Benchmark for Li5OsO6 (C2/m)

Néel temperature. Calculations give 52 K with r2SCAN meta-GGA. Measurements give 40 K.

Curie-Weiss temperature. Calculations give 69 K with r2SCAN meta-GGA. Measurements give -34 K.